{"formula": "β-Si3N4(0001) with 6.0 NH2 and 6.0 NH per nm², after adsorbing 4.0 HF per nm²", "case": "1.50 nm² cell", "xc": "r²SCAN+rVV10", "remark": "from a provisional projection", "⟨ICOHP⟩ of intact Si–N back bonds, before modification, surface Si sites taking up 1 added F [eV]": -8.21, "final-state average ICOHP of the unbroken back bonds to N of surface Si atoms having 1 added F neighbours [eV]": -8.47}
{"formula": "AlN (0001) face bearing NH3 on one in four first-layer Al atoms and NH2 on all the others, once F has displaced 3.0 NH2/nm²", "case": "1.00 nm² surface cell", "xc": "r²SCAN+rVV10", "remark": "from a provisional projection; the polar slab has an unscreened field", "⟨ICOHP⟩ of intact Al–N back bonds, before modification, surface Al sites taking up 1 added F [eV]": -5.56, "final-state average ICOHP of the unbroken back bonds to N of surface Al atoms having 1 added F neighbours [eV]": -5.73}